Calculated properties

[DFT-r2SCAN] zinc-blende GaP, N(P)-H(i) associate, charge 0, C3v symmetry, local vibrational mode: the 2nd highest of 4, a bend or wag of H across its bond to N, 2-fold degenerate: isotope shift of the harmonic wavenumber (D in place of the defect's H) = -258.3 cm-1, harmonic H/D wavenumber ratio (D in place of the defect's H) = 1.367, isotope shift of the harmonic wavenumber (¹⁵N in place of ¹⁴N at the defect's N) = -1.5 cm-1